DFT results

Formula  System  Theory  Smallest Cl–W–O valence angle [degrees]  Widest Cl–W–O angle [degrees]  θ_O-W-O [degrees]
gaseous WOCl4(OH2)⁺  doublet, cation of: aquatetrachlorooxotungsten  ωB97X-D3(BJ)  79  100  176
gaseous WOCl4(OH2)  name: aquatetrachlorooxotungsten  ωB97X-D3(BJ)  79  101  179